Simulation summary

| Crystal | Symmetry | System | Method | Remark | Result |
|---|---|---|---|---|---|
| LiZn3 | P63/mmc | (0001) surface, 8.7 Å film | DFT-LDA | doubtful: it includes the strain energy of another functional's geometry | E<sub>surf</sub> 1.08 J m-2 |
| trigonal Cs3Sb2Br9 | P-3m1 | - | SevenNet-l3i5 (machine-learned potential) | - | enthalpy of formation -1.30 eV/atom |